{"formula": "LaTiO3", "sg": "No. 12", "case": "(001) surface plane, 11.7 Å thick film", "xc": "DFT (PBEsol)", "electron affinity (EA) [eV]": 2.52}
{"formula": "Ba2Zr3O8", "sg": "No. 12", "case": "(110) surface plane, 5.7 Å thick film", "xc": "hybrid DFT (HSE06)", "electron affinity (EA) [eV]": 1.23}
{"formula": "LuSb2O4Cl", "sg": "No. 123", "case": "neutral point defect V_Cl, 32-atom supercell, referenced to the pure elements", "xc": "DFT (PBEsol)", "defect formation energy [eV]": 2.79}
{"formula": "AgInS2", "sg": "No. 31", "case": "(100) surface plane, 4.1 Å thick film", "xc": "r2SCAN+D4", "ionization energy [eV]": 5.69}